When SnGeSi2O8 (Cmm2) is calculated with SevenNet-l3i5 (machine-learned potential), the formation energy is -2.03 eV per atom.

When Li₄Zn₂SiGeO₈ (Pm) is calculated with MACE-MPA-0 (machine-learned potential), the formation energy is -2.22 eV per atom.

When Ge₂BiGaTe₅ (P3m1) is calculated with LDA, the formation energy is -0.14 eV per atom.

We ran rev-vdW-DF2 on NbMo₂Si₆ (C222) (remark: doubtful: it includes the strain energy of another functional's geometry) and found that its formation energy is -0.46 eV per atom.

We ran PBEsol on VTaNbC₃ (C2/m) (ordered, space group C2/m, 67% unlike pairs) and found that its formation energy is -0.59 eV per atom.

We ran PBEsol on Ti₄MoN₅ (R-3m) (remark: doubtful: it includes the strain energy of another functional's geometry) and found that its formation energy is -1.84 eV per atom.

When Pd₂Si (P6₃/mmc) is calculated with r2SCAN, the formation energy is -0.48 eV per atom. Experimentally, Pd2Si (P-62m) has a formation enthalpy of -240 kJ/mol (298 K).

We ran r2SCAN on WSe₃ (P4/ncc) (remark: doubtful: it includes the strain energy of another functional's geometry) and found that its formation energy is -0.14 eV per atom.